DFT results

[DFT (LDA)] HfO8Ti2V (P2), -2% [010] uniaxial strain (remark: doubtful): electronic density of states near the Fermi level (within about 0.4 eV) = 0.275 states/eV per atom, degree of spin polarisation around E_F = 78.53 %
[PBE+rVV10L] Mo4N6RuZr (P3m1): electronic density of states near the Fermi level (within about 0.4 eV) = 0.549 states/eV per atom
[DFT-r2SCAN] Hf3N4Nb (P-1), ordered C2/m structure with 42% unlike-atom pairs: electronic density of states near the Fermi level (within about 0.4 eV) = 0.289 states/eV per atom
[DFT-PBE] Al16Hf3Sr3 (C2/m), -3% isotropic strain within the (001) plane: electronic density of states near the Fermi level (within about 0.4 eV) = 0.369 states/eV per atom, average in-plane stress (tensile positive) = -4.338 GPa